Si2Cl6 on bare C-type (bixbyite) In2O3(111), coverage 0.56 per nm², reacted: split into SiOCl3 (with O from the surface, unbound), Cl (on In) and SiCl2 (on O), 1 Si-Si and 1 Si-Cl bonds opened by RPBE-D3//r²SCAN+rVV10 (remark: not checked against measurements; electrons probably enter the slab's conduction band, so it's sensitive to the cell and method; other products may be lower) → reactive adsorption energy from the gas (negative if exothermic) -4.40 eV
MgCp2 adsorbed on bare Cu(111), coverage 1.14 per nm², reacted: split into MgC5H5 (on Cu) and C5H5 (on Cu), 5 Mg-C bonds opened by rev-vdW-DF2 (remark: the same calculation in r2SCAN+rVV10 missed its lab check; other products may be lower) → reactive adsorption energy from the gas (negative if exothermic) -1.48 eV
HCl/β-Si3N4(10-10) with 4.5 NH2 and 4.5 NH per nm², coverage 0.76 per nm², reacted: split into Cl (unbound) and H (on N), 1 Cl-H bond opened by HSE06-D3//r²SCAN+rVV10 (remark: not checked against measurements; other products may be lower) → reactive adsorption energy from the gas (negative if exothermic) -1.58 eV
F2 adsorbed on Si-CH3-terminated a-SiO2 (4.1 Si-CH3 nm⁻²), coverage 0.69 per nm², reacted: split into F (on Si) and CH3F (with CH3 from the surface, unbound), 1 F-F bond opened by rev-vdW-DF2//r²SCAN+rVV10 (remark: not checked against measurements; one small patch, and a learned potential made the glass; other products may be lower) → reactive adsorption energy from the gas (negative if exothermic) -6.17 eV